Simulation summary

r²SCAN+SOC predicts that ScCuGe (space group P-62m) has a density of states within about 0.2 eV of the Fermi level of 0.152 states/eV per atom.

BEEF-vdW predicts that Cu2Ti3 (1 1 0) (space group No. 139) (slab thickness = 6.5 Å) (remark: doubtful: it includes the strain energy of another functional's geometry) has a surface energy of 1.78 J/m².

BEEF-vdW predicts that ScSbTe3 (0 1 0) (space group No. 62) (slab thickness = 6.3 Å) has an electron affinity of 4.86 eV.

DFT (r2SCAN) predicts that NiCoTa2Ti4 (space group No. 123) has a volume of 15.3 Å³ per atom.

TM predicts that Cd2MgSTe2 (0 1 0) (space group No. 44) (slab thickness = 13.2 Å) has an electron affinity of 3.90 eV.

PET-MAD-S 1.6 (machine-learned potential) gives Zr8Sc (10-10) (space group No. 191) (slab thickness = 22.3 Å) a surface energy of 1.96 J/m².

rev-vdW-DF2 gives Al3ZrHfSc (space group No. 44) a density of states within about 0.4 eV of the Fermi level of 0.756 states/eV per atom.

PBEsol+DMFT predicts that Mn substituting for Cu (site 6 of 7) in Ni5Cu7 (space group P3m1) (14.3% Mn) has a largest lasting moment of a d shell in the paramagnet of 3.150 μB and a largest instantaneous moment of a d shell of 3.407 μB.

r²SCAN+SOC predicts that InCuAgHf (1 1 0) (space group No. 216) (slab thickness = 6.9 Å) (remark: doubtful: it includes the strain energy of another functional's geometry) has a surface energy of 1.35 J/m².

DFT (r2SCAN) gives Zr_Y in Al6Y (space group No. 125) (1-in-4 replacement) a lattice constant a of 5.828 Å, a lattice constant c of 7.804 Å, a mean distance from the doped site to its 12 nearest neighbours of 3.122 Å and a change in volume per atom of -1.824 %.

r²SCAN+rVV10 gives VMnInF6 (11-20) (space group No. 149) (slab thickness = 11.0 Å) an electron affinity of 4.24 eV.

PET-OMat-S (machine-learned potential) gives NiPt2Fe3 (space group No. 12) (remark: without LO-TO splitting) a highest zone-center phonon of 263 cm⁻¹.

hybrid DFT (HSE06) gives Au8Ge (1 1 0) (space group No. 139) (slab thickness = 18.5 Å) (remark: doubtful: it includes the strain energy of another functional's geometry) a surface energy of 0.97 J/m².

DFT-PBEsol predicts that AlCu2Ni (1 0 0) (space group No. 119) (slab thickness = 7.2 Å) (remark: doubtful) has a density of states within about 0.2 eV of the Fermi level of 0.404 states/eV per atom.

r²SCAN+SOC gives a neutral Pt vacancy (12-fold site) in YPt3P (space group Pm) (30-atom cell, from the pure elements) (remark: doubtful: it includes the strain energy of another functional's geometry) a formation energy of 1.73 eV.

DFT-PBEsol gives Ag8Cr (space group No. 139) an elastic constant C13 of 104.1 GPa, an elastic constant C33 of 142.7 GPa, an elastic constant C44 of 56.26 GPa, a largest spin moment on one atom of 3.870 μB, a Poisson's ratio (Hill average) of 0.362 and a longitudinal speed of sound in a polycrystal of 4.011 km/s.